Computed values

wurtzite AlN containing 33.3 at.% lanthanum relative to total cations, (0001)-oriented film at 0% biaxial strain, single Al$_{32}$La$_{16}$N$_{48}$ special quasirandom structure, monodomain by PBEsol (remark: the same calculation in r2SCAN+rVV10 missed its lab check) → d$_{33}$,f along the film normal 5.76 pm/V
amorphous SiO2 with 4.1 OH per nm², reaction [C4H12NSi]* + Mo(CO)6 → [C4H12NSi]Mo(CO)5* + CO at a full inhibitor layer of bis(dimethylamino)dimethylsilane (bound by SiMe2(NMe2)2 + H* → SiC4H12N* + C2H7N; 2.1 per nm²), less one molecule per cell,, 1.45 nm² cell, gas at 10 Pa by transition-state theory on HSE06-D3(BJ)//r2SCAN+rVV10 (remark: not checked against measurements; an unconfirmed saddle; one patch of a glass that a learned potential made; the reference layer relaxed to a lower form; the slab has a lower form; with estimated vibrations) → log10 of the first-order rate constant for reaction of the adsorbed species, in s⁻¹, at 250 °C -4.9
dangling bond on an N atom bonded to three Ga, near SiO$_{2}$/polar-GaN interfaces, 1.0 Å into the GaN from interface 2, the N face, (000-1), of GaN against SiO2, total charge 0, reaction: N• + H2 → N-H + H by HISS (remark: one path at one site in one model; the reactants have a lower arrangement; not checked against measurements) → E$_{IS}$ − E(DB⁰) − E(H$_{2}$, gas) 0.75 eV
Ru (hcp) bicrystal with a (40$\bar{4}$5) symmetric tilt boundary, rotation axis [1$\bar{2}$10] by r2SCAN → radius of the largest empty sphere, measured to the nearest atom center 2.09 Å
a-Al$_{2}$O$_{3}$ (7.2 OH/nm²), reaction Mo(CO)6 → Mo(CO)5* + CO at a full inhibitor layer of ethanethiol (bound by EtSH + OH* → C2H5S* + H2O; 4.5 per nm²), less one molecule per cell,, at a gas pressure of 10 Pa, in a 1.11 nm² simulation cell by transition-state theory on ωB97M-V//r2SCAN+rVV10 (remark: not checked against measurements; one patch of a glass that a learned potential made; the slab has a lower form; with estimated vibrations) → log10 of the net rate per site in s⁻¹ at 150 °C, for this reaction in the absence of competing ones -7.8, log10 of the net rate per site in s⁻¹ at 250 °C, for this reaction in the absence of competing ones -6.5, log10 of the net rate per site in s⁻¹ at 350 °C, for this reaction in the absence of competing ones -5.6
gaseous Rh(OAc)3, name: tris(acetato)rhodium by binary-encounter-Bethe (BEB) theory on Hartree-Fock orbitals with an ωB97M-V threshold (remark: not checked against measurements; its ionization threshold is unsure; Hartree-Fock's electronic state may differ from DFT's) → total electron impact ionisation cross-section at 10 eV 0.0756 Å², total electron impact ionisation cross-section at 12 eV 0.265 Å², total electron impact ionisation cross-section at 15 eV 1.24 Å², total electron impact ionisation cross-section at 20 eV 5.26 Å², total electron impact ionisation cross-section at 30 eV 13.1 Å², total electron impact ionisation cross-section at 50 eV 20.9 Å²
bcc-Ta ATGB Σ3 (55$\bar{4}$)/($\bar{1}$$\bar{1}$8) (tilt axis [1$\bar{1}$0]) by PBEsol + Landauer transport (remark: the same calculation in r2SCAN missed its lab check) → resistance-area product 0.497 fΩ m², average probability that an electron coming from the (55$\bar{4}$) grain is reflected 46.5 %, average probability that an electron coming from the ($\bar{1}$$\bar{1}$8) grain is reflected 47.7 %, area-normalized Landauer conductance 0.9471 ×10¹⁵ S/m²
amorphous HfO2 with 6.7 F per nm², reaction HfBr* + 3 F* → Hf vacancy + HfF3Br(g) at a top Hf atom (originally bonded to 5 F and 1 O), 1.19 nm² cell by RPBE//r2SCAN+rVV10 (remark: not checked against measurements; one patch of a glass that a learned potential made; the surface is metastable, as it has a lower form) → energy to desorb the etch product 1.36 eV
aqueous conversion of [Cd(C3H3N2)(H2O)5]⁺ (octahedral, singlet, ligand bound by 1 ring N) to [Cd(C3H4N2)(OH)(H2O)3]⁺ (square pyramidal, singlet, ligand bound by 1 ring N, protonated at ring N), balanced by liquid water; ligand, in any protonation state: pyrazole by ωB97M-V/SMD//B3LYP-D4 with no outer waters (remark: not checked against measurements) → standard Gibbs energy change (ΔG°, 25 °C) 1.4 kJ/mol
NH$_{2}$/H-terminated Si(100)-(2×1) (one of each per dimer, all NH$_{2}$ on the same side of the dimer row), O atom (in C2H4O2; bonded to C, and to Si of the surface) of reacted acetic acid (inserted into a surface Si-Si bond), adsorbate coverage of 0.85 per nm² by HSE06 ΔSCF on r2SCAN+rVV10 geometries (remark: not checked against measurements; other products may be lower) → ΔE$_{B}$(O 1s) relative to C-bonded O in AcOH gas -2.40 eV
gas-phase electron-impact dissociative ionization e + MoCl$_{3}$I → MoCl$_{3}$⁺ + I + 2e by ωB97M-V//ωB97X-D3(BJ) (remark: not checked against measurements) → thermodynamic threshold (T = 0 K) 11.02 eV
gaseous TiCl4, name: titanium tetrachloride by ωB97M-V//ωB97X-D3(BJ) → vertical ionisation energy (VIE) 11.83 eV
aluminium, substitutional copper by RPBE (remark: the same calculation in PBEsol missed its lab check) → one third of the trace of the isotropic elastic dipole tensor, Tr(P)/3 (positive if the defect expands the lattice) -2.8 eV
gaseous GaF(NH2), name: amidofluorogallium by binary-encounter-Bethe (BEB) theory on Hartree-Fock orbitals with an ωB97M-V threshold (remark: not checked against measurements) → total electron impact ionisation cross-section at 70 eV 6.04 Å², total electron impact ionisation cross-section at 100 eV 6.17 Å², total electron impact ionisation cross-section at 200 eV 5.37 Å², total electron impact ionisation cross-section at 500 eV 3.52 Å², total electron impact ionisation cross-section at 1000 eV 2.26 Å²
melt-quenched amorphous InGaZnO$_{4}$ (quench rate 3 K/ps), O atom (bonded to 1 In, 2 Ga and 1 Zn at 1.84 to 2.34 Å), pristine, quenched model 7 by r2SCAN (remark: such values missed their lab check; a learned potential made the glass) → ¹⁷O quadrupolar coupling constant C_Q 4.23 MHz, EFG asymmetry parameter η 0.52
decomposition step of surface-bound cyclic CCH$_{2}$CH$_{2}$CH(O)CHCH$_{2}$CH$_{2}$CH to cyclic CCH(O)CH$_{2}$CH$_{2}$CCHCH$_{2}$CH$_{2}$ plus adsorbed H on Rh(211) by harmonic transition-state theory on RPBE//rev-vdW-DF2 → log10 of the forward rate coefficient in s⁻¹ at 200 °C 10.9, log10 of the forward rate coefficient in s⁻¹ at 300 °C 11.3, log10 of the forward rate coefficient in s⁻¹ at 400 °C 11.5, log₁₀(k_−1/s⁻¹), reverse step, per site with θ = 1 for each reacting adsorbate, T = 300 °C 13.1
solid Co(hmds)(tmeda)(C4H14NSi2) (C4H14NSi2 has SMILES C[SiH](C)[N-][SiH](C)C), crystal type: molecular, space group: P21, formula units per primitive cell: 2 by r2SCAN+rVV10//rev-vdW-DF2 (remark: the same calculation in rev-vdW-DF2 missed its lab check on differences between like compounds) → magnitude of the static lattice energy (vibrations neglected) 145.3 kJ/mol, ΔH$_{subl}$ at 298 K (est., static energy less 2RT) 140.4 kJ/mol
additional cesium atom in the amorphous Si$_{3}$N$_{4}$ matrix, +1 charge state, average over supercells by r2SCAN+rVV10 on r2SCAN geometries (remark: not checked against measurements; a learned potential made the glass; the guest binds to a flaw of the glass in some cells; a lower path may be missing) → energy barrier to migrate 10 Å from the most stable site 8.07 eV
clean W(110), reaction WCl5 → WCl5* (between the inhibitors) at a full inhibitor layer of butanethiol (bound by BuSH → C4H9* + S* + ½ H2; 2.7 per nm²), lateral cell area: 1.48 nm² by r2SCAN+rVV10 (remark: not checked against measurements; the inhibitors move aside, over an unknown barrier; the top may be a constrained point on the way into the layer) → energy of the transition state with respect to the separated reactants -1.33 eV
wurtzite GaN with Y on 8.33% of the cation sites, stress-free, one quasi-random Ga44Y4N48 cell by PBEsol (remark: not checked against measurements) → open-circuit longitudinal sound velocity along the c axis 7.36 km s⁻¹
T2-phase Ta$_{5}$GeB$_{2}$, r2SCAN lattice parameters and atomic positions by HSE06 + Boltzmann transport with a constant mean free path (remark: not checked against measurements) → three-axis average of the transverse orbital MR at a field-mean free path product of 100 T nm 2.1 %, three-axis average of the transverse orbital MR at a field-mean free path product of 1000 T nm 58 %, longitudinal orbital MR (three-axis average, field × mean free path = 100 T nm) 0.67 %, longitudinal orbital MR (three-axis average, field × mean free path = 1000 T nm) 9.9 %
the reaction SiF3* → SiF2* + F* on Co/Si-terminated CoSi(100) by r2SCAN+rVV10//rev-vdW-DF2 (remark: the same calculation in rev-vdW-DF2 missed its lab check; the slab's lower magnetic state isn't used) → E$_{a}$ from the adsorbed reactant 0.69 eV
cubic BAs (F-43m), interstitial Al, charge +1, no free-carrier scattering, 1e20 defects/cm³ by r2SCAN + T-matrix and Boltzmann transport (remark: this method missed its lab check on dopants that give free carriers; rough, as its electronic state depends on the k-points) → lattice thermal conductivity κ$_{L}$ at 300 K for a boundary mean free path of 20 nm 15.6 W/mK, lattice thermal conductivity κ$_{L}$ at 300 K for a boundary mean free path of 100 nm 34.4 W/mK, lattice thermal conductivity κ$_{L}$ at 300 K for a boundary mean free path of 1000 nm 63.1 W/mK
NNN + H⁻ channel of DEA to gaseous HN$_{3}$, parent molecule: hydrazoic acid by ωB97M-V//ωB97X-D3(BJ) (remark: not checked against measurements) → thermodynamic threshold (T = 0 K) 3.01 eV
isolated neutral O–Pd diatomic system, lowest-lying state found, central collision (b = 0), energy in the centre-of-mass frame by scalar-relativistic ωB97M-V (remark: not checked against measurements) → internuclear separation at closest approach for E = 1000 eV 0.4509 Å, internuclear separation at closest approach for E = 3000 eV 0.293 Å
Ru self-diffusion along the coincidence interface of Ru(0001) with Ti(0001), CSL-type match of 16:13 surface cells, in-plane rotation 13.9°, Ti strain 2.2% and 2.2% by PBEsol (remark: the same calculation in r2SCAN missed its lab check; an idealized interface; metastable, as the host can rebuild around the defect) → vacancy formation energy E$_{v}$^f (Ru) 2.37 eV, Ru self-interstitial formation energy 0.11 eV
a-Si$_{3}$N$_{4}$ with an areal density of 4.3 per nm² for NH$_{2}$ and 4.3 per nm² for NH, reaction N-H* + Mo(C6H6)2 → N-Mo(C6H6)(C6H6·H)*, at a gas pressure of 10 Pa, in a 1.16 nm² simulation cell by transition-state theory on rev-vdW-DF2//r2SCAN+rVV10 (remark: this method missed its lab check on sticking probabilities; a lower path may exist; an approximate top, which may be no true saddle; its edge-sharing tetrahedra may be unusually reactive; one patch of a glass that a learned potential made; the slab has a lower form) → log10 of the first-order rate constant for reaction of the adsorbed species, in s⁻¹, at 250 °C -4.6
gaseous SbH2F, name: fluorodihydridoantimony by ωB97M-V//ωB97X-D3(BJ) → energy change of the cation on relaxation from the neutral geometry (with rearrangement) -0.93 eV
ZnO (P63mc) with Cd on 6.25% of the Zn sites (2.6×10²¹ cm⁻³), periodic array of neutral dopants, at the undoped r2SCAN lattice, no spin-orbit coupling by TASK on r2SCAN geometries (remark: the same calculation in HSE06 missed its lab check) → calculated energy gap change due to doping, between the band edges of host character -0.143 eV
body-centered cubic W(110) covered by a thin melt-quenched SiO$_{2}$ overlayer, 40×10¹⁴ atoms/cm² in the layer, 2-sample average, 114 Å² lateral cell by r2SCAN + Boltzmann transport (remark: this method missed its lab check; a learned potential made the layer) → degree of diffuse electron scattering, 1 - p (0 when purely specular) 0.637, (ρ$_{film}$ − ρ$_{0}$)·t/2 for a thick film with two identical surfaces, averaged over current directions 9.27 μΩ cm nm, resistivity increase due to surface scattering times film thickness, per surface, for thick films carrying current along [001] 11.88 μΩ cm nm, resistivity increase due to surface scattering times film thickness, per surface, for thick films carrying current along [1$\bar{1}$0] 6.66 μΩ cm nm
dissociative electron attachment to gas-phase GaClI$_{2}$ yielding GaClI⁻ + I by B2GP-PLYP-D3(BJ)//ωB97X-D3(BJ) (remark: not checked against measurements) → thermodynamic threshold (T = 0 K) -0.19 eV
the reaction Rh(acac)(CO)2* → Rh(CO)2* + acac* on Al/Rh-terminated RhAl(110), acac: acetylacetonate by RPBE//rev-vdW-DF2 (remark: the barrier may be too low, as DFT didn't follow the whole path) → E$_{a}$ from the adsorbed reactant 0.15 eV, transition-state energy relative to the gas-phase reactant -0.21 eV